Computed values

crystal & space group & method & magnetic moment [μB per atom] \\
\hline
Na3CuNb2Sb2O12 & R-3 & r2SCAN & 0.00 \\
Mg2Pt6B & Fm-3m & r2SCAN & 0.00 \\
monoclinic NiP2 & C2/c & r2SCAN & 0.00 \\
La4Ga3Si3ClF & R3m & r2SCAN+rVV10 & 0.00 \\
Rb7Al6Si6 & I4mm & r2SCAN+rVV10 & 0.00 \\
Na2Ti9N12 & C2/m & r2SCAN & 0.00 \\
Ge2Nb2O7 & P2_1 & r2SCAN & 0.00 \\
CsNi2SiAsO7 & R-3 & r2SCAN+U+rVV10 & 0.00 \\
RbYSiS4 & P2_1 & r2SCAN & 0.00 \\
Nb6As2S7 & P-62m & B3LYP & 0.00 \\
Ca3Lu2Ge5 & Pnma & r2SCAN & 0.00 \\
Cs2Be17NiHf18SnTe17 & C2 & r2SCAN+rVV10 & 0.00 \\
CsCuAl2Hf4N8 & P-3m1 & r2SCAN & 0.00 \\
Na3Sr2TaO6 & C2/m & r2SCAN & 0.00 \\
TaS3 & P-1 & r2SCAN+rVV10 & 0.00 \\
Ta2W2Co2PbSn & I4/mmm & r2SCAN & 0.00 \\